Computed values

## Li₆BeMoO₆F₂ (Fm-3m)
r2SCAN meta-GGA results
computed band gap: 2.72 eV

## Sm₃MgC (Pm-3m)
r2SCAN meta-GGA results
remark: 4f levels left out
computed band gap: 0.00 eV

## Sr3In2As4 (Pnnm)
HSE06 hybrid DFT results
computed band gap: 0.80 eV

## CeScO₃ (Pnma)
GGA-PBE results
computed band gap: 0.14 eV
experiment: band gap 2.91 eV

## 1T-PtSeS
HSE06 hybrid DFT results
computed band gap: 0.00 eV

## Na2ZnH4 (Pmn21)
r2SCAN meta-GGA results
computed band gap: 4.24 eV

## ThCu₂P₂ (P-3m1)
HSE06 hybrid DFT results
computed band gap: 0.38 eV

## Li₃As (P6₃/mmc)
r2SCANh results
computed band gap: 1.45 eV

## K₂CuNbS₄ (Fddd)
an optimally tuned hybrid with spin-orbit coupling results
computed band gap: 3.65 eV

## claudetite (As₂O₃)
HSE06 hybrid DFT results
computed band gap: 5.06 eV
experiment: band gap 4.0 eV (monoclinic)

## HgV₂O₆ (C2/m)
GGA-PBE results
computed band gap: 2.59 eV

## LuRh4Al3 (Cmmm)
r2SCAN meta-GGA results
computed band gap: 0.00 eV